First-principles data

hybrid DFT (HSE06) run on Sn3PtSe4S4 (#164) finished: calculated band gap Eg = 0.75 eV
hybrid DFT (HSE06) run on Ga2SbAs (#31) finished: calculated band gap Eg = 0.55 eV [lab value: GaAs0.5Sb0.5 (alloy, F-43m): band gap = 0.81 eV]